Computed values

Task: estimate the LDA result for a nanosheet of ordered Cd0.5Zn0.5Cl2.
Answer: electron affinity 4.2 eV

Q: What does PBEsol give for a sheet of In4Se3S (remark: doubtful)?
A: The electron affinity is 4.6 eV.

Task: estimate the TPSS result for a nanosheet of indium(II) sulfide (uniaxial ΔL/L0 = +0.75% along the in-plane direction orthogonal to a shortest lattice vector).
Answer: electron affinity 4.3 eV

Task: estimate the HSE06 result for a nanosheet of ordered W0.5Mo0.5O3 (uniaxial Δa/a0 = +1%, with a the shortest lattice vector) (remark: doubtful).
Answer: electron affinity 6.8 eV

Task: estimate the HSE06 result for a sheet of PbO (on the lattice of SnO).
Answer: electron affinity 1.6 eV

Q: What does PBE give for a sheet of HfS2?
A: The electron affinity is 5.1 eV.

Task: estimate the MS2 result for a sheet of WTe2.
Answer: electron affinity 3.6 eV

Task: estimate the HSE03 result for a nanosheet of ZrSnS4.
Answer: electron affinity 6.2 eV

Q: What does PBE give for a nanosheet of ordered W0.5Mo0.5Se2 (at the lattice parameters of WMoS4)?
A: The electron affinity is 3.7 eV.

Q: What does PBE give for a nanosheet of ordered Hf0.5Zr0.5Sn2S6?
A: The electron affinity is 5.7 eV.

Q: What does LAK give for a nanosheet of ordered Sn0.5Ge0.5S2?
A: The electron affinity is 5.3 eV.

Q: What does PBEsol give for a nanosheet of platinum disulphide (at the lattice parameters of PtSe2)?
A: The electron affinity is 4.8 eV.

Q: What does LDA give for a nanosheet of tungsten(IV) selenide?
A: The electron affinity is 3.7 eV.

Task: estimate the PBE result for a nanosheet of tungsten(IV) sulfide.
Answer: electron affinity 3.9 eV

Task: estimate the LDA result for a nanosheet of ZnSn2O3.
Answer: electron affinity 3.3 eV

Task: estimate the LDA result for a nanosheet of GeSb2SeTe3 (remark: doubtful).
Answer: electron affinity 5.2 eV

Task: estimate the PBEsol result for a sheet of WMoSeS2Te (+1.6% uniaxial strain along a shortest lattice vector) (remark: doubtful).
Answer: electron affinity 4.5 eV

Q: What does r2SCAN give for a sheet of Sb2SeTe2?
A: The electron affinity is 4.3 eV.

Q: What does HSEsol give for a sheet of ScTeCl (+2% biaxial strain in its plane) (remark: doubtful)?
A: The electron affinity is 3.3 eV.

Task: estimate the HSE06@PBE result for a sheet of HgBr2.
Answer: electron affinity 4.5 eV

Task: estimate the MS2 result for a nanosheet of In6Se5S.
Answer: electron affinity 4.3 eV

Q: What does PBEsol give for a sheet of Zn3CdBr8 (on the lattice of Zn3CoBr8)?
A: The electron affinity is 3.4 eV.

Task: estimate the PBE result for a nanosheet of ordered Ta0.5Nb0.5SeSI2 (uniaxial ΔL/L0 = +3% along the in-plane direction orthogonal to a shortest lattice vector).
Answer: electron affinity 3.6 eV

Q: What does PBE give for a nanosheet of platinum(IV) selenide?
A: The electron affinity is 4.4 eV.